rev-vdW-DF2 gives the surface step AlH(CH₃)₂Cl* + Ir(CO)₃* → Ir(CH₃)(CO)₃* + AlH(CH₃)Cl* on the Al/Ir-terminated (110) face of IrAl (remark: this method puts whole depositions too far uphill; a bond is so stretched that an adsorbate may be little more than its pieces) a reaction energy (each species adsorbed separately) of -0.17 eV.
PBE0-D3(BJ)//ωB97X-D3(BJ) gives the gas-phase reaction CH3CH2SH + Si(CH3)(OSiH3)3 → CH4 + Si(OSiH3)3(SCH2CH3) (second reactant: a molecular model of a methyl; surface modeled: a low-k organosilicate) (remark: not checked against measurements) a reaction enthalpy at 298 K of -55.7 kJ/mol.
r²SCAN gives an In atom (neighbours O at 2.11, 2.17, 2.17, 2.20 and 2.32 Å; H at 1.88 Å; nearest metal Ga at 3.11 Å; 1.88 Å from the defect) at interstitial H (charge -1; as H on metal; nearest metals In at 1.9 Å, In at 2.1 Å, Ga at 2.2 Å, Zn at 3.0 Å and Zn at 3.1 Å) in amorphous oxide with a metal composition of In:Ga:Zn = 5:1:3 (remark: not checked against measurements; a learned potential made the glass; usually not the lowest form at this charge; without the cell's charged background, about 0.2 eV higher per unit of positive charge; with the core hole its sign may differ) an initial-state In 1s binding-energy shift (relative to its element's mean in the defect-free film) of -0.08 eV and an initial-state In 1s binding-energy shift (relative to the same atom without the defect) of -0.44 eV.
optB88-vdW//rev-vdW-DF2 predicts that the reaction BH2OH* → BHOH* + H* on Mo(111) (remark: the same calculation in rev-vdW-DF2 missed its lab check) has an activation barrier from the adsorbed reactant of 0.15 eV and an energy of the transition state relative to the gas-phase reactant of -1.60 eV.
HSE06 ΔSCF on r2SCAN+rVV10 geometries predicts that a surface O atom (bonded to H and Si, and to B of the adsorbate; level with the adsorbate-free surface's top heavy atom) beside intact adsorbed BH3 on Si(100)-(2×1), with one OH and one H on each dimer, and every OH on the same side of the row (coverage 0.85 per nm²) (remark: its lab check passed, but had no case like this) has a core-level O 1s binding energy (from the vacuum level of the adsorbate-free surface, calibrated to one measured line) of 537.99 eV.
r2SCAN+rVV10 on rescaled PBEsol geometries gives the (20-21) surface of Ru [P63/mmc] (unreconstructed, terrace ending in a close pair of planes, vicinal to (10-11), lowest-energy edge termination in PBEsol, whose least coordinated atom is Ru with 8 neighbours) (remark: not checked against measurements) a surface energy of 3.62 J/m².
r2SCAN+rVV10 predicts that the etch step *Hf + *OH + HF(g) + H2O(g) → *Hf-F + H2O(g) + H2O(g) (HF turning OH into H2O, with H2O as the proton's relay) on hydroxylated monoclinic HfO2(-111), with 2.3 terminal OH and 2.3 bridging OH per nm² (1.31 nm² cell) (remark: not checked against measurements) has a co-adsorption energy of both molecules before reaction (negative if bound) of -2.23 eV, a reaction energy (from the separated reactants to the separated products) of -0.21 eV, a reaction energy (from the separated reactants to the separated products, at the best site found) of -0.56 eV and a reaction energy (from the separated reactants to the adsorbed products, before desorption) of -2.77 eV.
PBEsol ΔSCF on r2SCAN+rVV10 geometries predicts that a Hf atom (in C6H20HfN3O3Sn; bonded to 3 O and N, and to 2 O of the surface) of the adsorbed product of the step Hf-O-H* + Sn(NMe2)4 → Hf-O-Sn(NMe2)3* + HNMe2 (earlier: HfCl4 binds at O-H and loses Cl as HCl, then H2O replaces the grafted group's Cl with OH, releasing HCl (three times)) on hydroxylated α-cristobalite SiO₂(101) (single silanols, 4.9 OH/nm²) (coverage 0.61 per nm²) (remark: its lab check passed, but had no case like this; its calibration, in a metal, may not carry over; the product may have lower forms; less sure for a transition metal in a compound) has a core-level Hf 4f7/2 binding energy (from the vacuum level of the adsorbate-free surface, calibrated to one measured line) of 21.90 eV.
harmonic transition-state theory on r2SCAN+rVV10//rev-vdW-DF2 gives SiCl₂CH₃* → CH₃* + SiCl₂* on Si-terminated NiSi₂(111) (remark: the same calculation in rev-vdW-DF2 missed its lab check on barriers) a log10 of the forward rate constant in s⁻¹ (200 °C) of -6.8, a log10 of the forward rate constant in s⁻¹ (300 °C) of -3.5, a log10 of the forward rate constant in s⁻¹ (400 °C) of -1.1 and a log10 of the backward rate constant in s⁻¹ (300 °C, per site at unit coverages) of -1.6.
LAK ΔSCF on r2SCAN geometries gives an O atom (neighbours Ga at 1.87 Å (which has 4 O), Zn at 2.07 Å (5 O), Zn at 2.10 Å (4 O), In at 2.36 Å (5 O); 3.22 Å from the defect) at an O vacancy holding two H (charge 0; as two H on metals; the missing O was bonded to 3 In and 1 Ga; nearest metals Ga at 1.9 Å, In at 2.3 Å, In at 2.6 Å, In at 2.6 Å and Ga at 3.3 Å) in amorphous oxide with a metal composition of In:Ga:Zn = 2:1:2 (remark: not checked against measurements; a learned potential made the glass) a core-level O 1s binding-energy shift (relative to its element's mean in the defect-free film) of -0.12 eV.
transition-state theory on r2SCAN+rVV10 predicts that the reaction MoCl5 → MoCl4* + Cl* at a full inhibitor layer of aniline (bound by aniline → aniline*; 1.8 per nm²), less one molecule per cell, on clean (111) facet of Pt (1.67 nm² cell, gas at 10 Pa) (remark: not checked against measurements; with estimated vibrations) has a Arrhenius activation energy of the reaction from the adsorbed state (400 °C) of 0.29 eV, a log10 of the prefactor of the reaction from the adsorbed state in s⁻¹ (400 °C) of 13.2, a log10 of the rate constant of the reaction from the adsorbed state in s⁻¹ (400 °C) of 11.0, a log10 of the reverse rate constant in s⁻¹ (400 °C) of 11.3 and a log10 of the forward rate per site in s⁻¹, ignoring the reverse reaction (400 °C) of 4.1.
r²SCAN predicts that a Zn atom (bonded to 5 O; 3.29 Å from the defect) at an O vacancy holding one H (charge +1; as H on metal; the missing O was bonded to 1 In, 1 Ga and 1 Zn; nearest metals Ga at 2.0 Å, Zn at 2.3 Å, In at 2.7 Å, Zn at 3.3 Å and Zn at 3.5 Å) in amorphous oxide with a metal composition of In:Ga:Zn = 1:3:6 (remark: such values missed their lab check; a learned potential made the glass; includes a lasting rearrangement of the glass; the sign means little, as η is near 1) has a quadrupole coupling C_Q of ⁶⁷Zn of 13.3 MHz and a field-gradient asymmetry η of 0.98.
transition-state theory on r2SCAN+rVV10 gives Mo(CO)6 adsorbed on a full inhibitor layer of hexafluoroacetylacetone (enol) (bound by Hhfac + NH2* → C5HO2F6* + NH3; 1.7 per nm²) on amorphous Si₃N₄, surface groups: 4.3 NH₂/nm² + 4.3 NH/nm² (1.16 nm² cell) (remark: not checked against measurements; one patch of a glass that a learned potential made; the slab has a lower form; with estimated vibrations) a Arrhenius activation energy of molecular desorption (250 °C) of 0.41 eV, a log10 of the prefactor of molecular desorption in s⁻¹ (250 °C) of 16.4, a log10 of the rate constant of molecular desorption in s⁻¹ (150 °C) of 11.5, a log10 of the rate constant of molecular desorption in s⁻¹ (250 °C) of 12.4 and a log10 of the rate constant of molecular desorption in s⁻¹ (350 °C) of 13.1.
r2SCAN-D4/SMD//B3LYP-D4 gives HF-induced scission of the Si–O linkage of Si(OH)₃-OH in the aqueous phase (no further explicit waters, etchant at 1 mol/L, associative path) (remark: this method missed its lab check) a Gibbs energy of the reactant complex relative to the separated reactants (25 °C) of 2.7 kJ/mol, a Gibbs energy of the first transition state relative to the separated reactants (Si-F forms and H transfer, 25 °C) of 88.3 kJ/mol, a Gibbs energy of the intermediate relative to the separated reactants (adduct, 25 °C) of 0.5 kJ/mol and a Gibbs energy of the product complex relative to the separated reactants (25 °C) of -36.6 kJ/mol.
RPA+rSE@PBEsol//r2SCAN+rVV10 gives EtSH adsorbed on bare α-Al2O3(0001) (coverage 0.73 per nm², intact) an adsorption energy (negative if bound) of -1.36 eV.
DD-r2SCAN predicts that Te on O's site in β-Ga2O3 [C2/m] (on the O site with 3 Ga neighbours at a mean 1.91 Å, net spin 0 μB at charge +4 and 1 μB at charge +3) (remark: the same atoms are lower as another defect; a lower electronic state was found; one charge is never the lowest (negative U); an unsure charge correction; such values missed their lab check) has a vertical photoionization energy (electron release from charge +3) of 5.07 eV.
optB88-vdW//rev-vdW-DF2 gives the reaction H2* → 2 H* on Rh(111) precovered with 4.0 Cl per nm² (1.01 nm² cell) (remark: not checked against measurements) a reaction energy (each species adsorbed separately) of -0.27 eV.
r²SCAN gives Al at the coincidence interface of Ir(111) with N-terminated TiN(111) (substituting on the most open Ir site, one solute atom per 1.02 nm², matched at 16:13 surface cells, rotated by 13.9°, TiN strained by 0.8% and 0.8%) (remark: not checked against measurements; an idealized interface, with no sites tried inside the TiN) a segregation energy from a substitutional site in bulk Ir (negative if bound) of -0.12 eV.
harmonic transition-state theory on rev-vdW-DF2 gives the reaction MoF5* + Si* → MoF4* + SiF* on Si-terminated hexagonal MoSi2(10-11) (remark: this method missed its lab check on barriers; the surface itself rearranges; further bonds break past the saddle) a log10 of the forward rate constant in s⁻¹ (200 °C, per site at unit coverages) of 3.7, a log10 of the forward rate constant in s⁻¹ (300 °C, per site at unit coverages) of 5.4, a log10 of the forward rate constant in s⁻¹ (400 °C, per site at unit coverages) of 6.6 and a log10 of the backward rate constant in s⁻¹ (300 °C, per site at unit coverages) of -0.9.
PBE0-D3(BJ)//ωB97X-D3(BJ) predicts that the gas-phase abstraction Rh(acac)3 + OH → Rh(CH3C(O)CHC(CH2)O)(acac)2 + H2O (acac: acetylacetonate) (remark: the same calculation in ωB97M-V missed its lab check on activation energies) has an activation enthalpy at 298 K (from separated reactants, doublet path) of -23.8 kJ/mol.
HSE06 on r2SCAN geometries gives an O atom (bonded to 2 In and 2 Zn at 1.96 to 2.51 Å) in amorphous oxide with a metal composition of In:Ga:Zn = 2:1:3 (defect-free, quenched sample 2) (remark: such values missed their lab check; a learned potential made the glass; the sign means little, as η is near 1) a quadrupole coupling C_Q of ¹⁷O of 3.27 MHz.
B3LYP-D4/C-PCM with no outer waters predicts that [HfCl(OH)₅]2- in aqueous media (octahedral, singlet) has a bond length from Hf to Cl of 2.704 Å, a shortest bond length from Hf to hydroxide of 2.062 Å and a longest bond length from Hf to hydroxide of 2.107 Å.
TASK predicts that an O vacancy near the interface in HfO₂/SiO₂/Si(001) (1.6 Å into the amorphous HfO2 from interface 2, the first interface of SiO2 with HfO2, at a site bonded to 3 Hf) (remark: one site in one model; one charge is only metastable; the glass itself may hold the carrier; the defect moves or rebonds away from this site; a lower structure may be missing; the same calculation in HSE06 missed its lab check) has a transition level above valence band of Si (+2/+1) of 1.32 eV and a transition level above valence band of Si (+2/0) of 1.32 eV.
HSE06 on r2SCAN geometries gives a Zn atom (bonded to 4 O at 1.88 to 2.09 Å) in a-InGaZnO₄ (cooling rate 270 K/ps) (defect-free, quenched sample 2) (remark: such values missed their lab check; a learned potential made the glass) a quadrupole coupling C_Q of ⁶⁷Zn of -29.2 MHz.
transition-state theory with Eckart tunneling on PW6B95-D3(BJ)//ωB97X-D3(BJ) gives the oxidative addition reaction Ru(CO)₄ + CH₃CH₂I → Ru(C₂H₅)I(CO)₄ in the gas phase (remark: the same calculation in ωB97M-V missed its lab check on rates; may be far slower at low pressure; backside and radical paths weren't searched) a log10 of the rate constant in cm³ molecule⁻¹ s⁻¹ (100 °C, high-pressure limit) of -23.0, a log10 of the rate constant in cm³ molecule⁻¹ s⁻¹ (200 °C, high-pressure limit) of -21.4, a log10 of the rate constant in cm³ molecule⁻¹ s⁻¹ (300 °C, high-pressure limit) of -20.3 and a log10 of the rate constant in cm³ molecule⁻¹ s⁻¹ (400 °C, high-pressure limit) of -19.5.
HSE06 on r2SCAN geometries predicts that an In atom (bonded to 5 O at 2.03 to 2.31 Å) in amorphous indium-gallium oxide (3:1 In:Ga) (defect-free, quenched sample 2) (remark: such values missed their lab check, which had only other elements; a learned potential made the glass) has a quadrupole coupling C_Q of ¹¹⁵In of 228 MHz.
r²SCAN gives N_O in amorphous In-Ga-Zn-O (In:Ga:Zn = 5:1:6) (at an O site originally bonded to Ga at 1.83 Å, Zn at 1.90 Å, In at 2.20 Å) (remark: a learned potential made the glass; not checked against measurements, and a related check on crystals missed; a single hole may be bound too weakly; one site in one model) an effective correlation energy U of 0.11 eV.
ωB97M-V/C-PCM//B3LYP-D4 gives the aqueous cleavage of the Si-O bond of Si(OH)2F-OH by H3PO4 (3 further explicit waters, etchant at 1 mol/L, associative path) (remark: this method missed its lab check; the change with temperature is unreliable) a log10 of the Eyring rate per bond in s⁻¹ (80 °C, 1 mol/L of etchant) of 5.4 and a log10 of the Eyring rate per bond in s⁻¹ (160 °C, 1 mol/L of etchant) of 4.9.
r2SCAN+rVV10//rev-vdW-DF2 predicts that Ir(cyclo[CH2CHCHCHCHCH])(EtCp) adsorbed on Ir(211) (remark: the same calculation in rev-vdW-DF2 missed its lab check) has a formation energy (against Ir(s), CH4(g) and H2(g)) of 9.63 eV.
PBE0-D3(BJ) gives gaseous AsMe2(SH) a As-C distance (centre to ligand) of 1.961 Å, a As-S distance (centre to ligand) of 2.252 Å, an intrinsic atomic orbital charge on the central As of 0.53 e and a Bader charge on the central As of 0.91 e.
r2SCAN+rVV10 predicts that one Xe atom in organosilicate glass (SiCOH) with one methyl group to three Si (modelled as Si30C10O55H30) (at one cell's lowest site, centred 2.72 Å from the nearest atom of the undisturbed glass, closest contact Xe to H 3.14 Å, at rest) (remark: the glass is a bond-switching model) has a Bader charge of Xe of 0.03 e, a largest displacement of an atom of the glass of 0.61 Å and a strain energy of the glass of 0.04 eV.
RPBE predicts that a near-interface N dangling bond back-bonded to three Ga for Si₃N₄ on polar Al₀.₂₅Ga₀.₇₅N faces (0.9 Å into the Al0.25Ga0.75N from interface 2, the N face, (000-1), of Al0.25Ga0.75N against Si3N4, total charge 0, reaction: N• + H2 → N-H + H) (remark: one path at one site in one model; the released atom ends up bonded, not free; no saddle lies above both ends; not checked against measurements) has an energy of the transition state relative to the neutral dangling bond alone and H2 in the gas of 1.20 eV.